| formula | space group | system | functional | remark | isotropic hyperfine constant a of the ¹H nucleus [MHz] | ¹H anisotropic hyperfine constant b (A∥ = a + 2b) [MHz] | net unpaired spin inside the atomic Voronoi polyhedron [electrons] |
|---|---|---|---|---|---|---|---|
| o-HfO2 | Pca2_1, No. 29 | N_O-H_i, charge -1, spin 1/2, on the O site with 3 Hf at a mean 2.10 Å, about C1 symmetry, nucleus: H with 1 N at 1.02 Å and 2 Hf at 2.37 to 2.41 Å, part of the defect, 2.76 Å from the atom with the most spin | DD-PBE0 on HSE06 geometries | this charge is never the stable one; the electron may be partly the host's own | 1.22 | 1.41 | 0.005 |